First-principles data

Calculations on hexagonal antiperovskite Ba3BiN with phonons at Γ and the response to a field (r²SCAN+rVV10) yield a static permittivity, as AMSET was given it of 32.0 and a polar phonon's effective energy of 22 meV.
With HSE06+D3, we obtain for B2S2O9 (space group C2) a net magnetic moment of 0.00 μB/atom.